DFT results

At the DFT-HSE06 level, a ZnCoY2(110) slab (space group Fm-3m) (4.8 Å thick film) shows a theoretical VBM–CBM gap of 0.00 eV.